Calculated properties

Ru (P63/mmc), Zn on Ru's site at the coherent twin boundary on (10-11) | DFT-r2SCAN (remark: not checked against measurements) | segregation energy (on the tighter site in the fault plane, negative if bound) -0.398 eV
silicon carbide (SiC) (#216), P_Si at the (111) extrinsic stacking fault, charge state +1 | DFT-r2SCAN (remark: not checked against measurements) | segregation energy (on the site nearest the fault plane, negative if bound, from the side of the polar fault on which the guest's energy is lower) 0.156 eV | segregation energy (on the lowest site near the fault, negative if bound, from the side of the polar fault on which the guest's energy is lower) 0.026 eV
copper (Cu) (#225), Cd substituting for Cu at the unstable stacking fault for 1/6[11-2] slip on (111) | PBEsol on r²SCAN geometries (remark: not checked against measurements) | segregation energy (on the site nearest the fault plane, negative if bound) -0.102 eV
Co/Si-terminated CoSi(100) slab with O substituted for one of its top-layer Si atoms, O does not stay on-site when relaxed | r²SCAN+rVV10 on rescaled rev-vdW-DF2 geometries (remark: the same calculation in rev-vdW-DF2 missed its lab check on pure metals; the slab may have a lower magnetic state) | segregation energy (from the like site 4.4 Å deep, negative if this site is favored) -1.83 eV
gallium nitride (GaN) (#186), Mg solute atom at an Ga lattice site near the I2 SF on (0001), charge state -1 | PBEsol on r²SCAN geometries (remark: not checked against measurements) | segregation energy (on the site nearest the fault plane, negative if bound, from the side of the polar fault on which the guest's energy is lower) 0.140 eV | segregation energy (on the lowest site near the fault, negative if bound, from the side of the polar fault on which the guest's energy is lower) 0.059 eV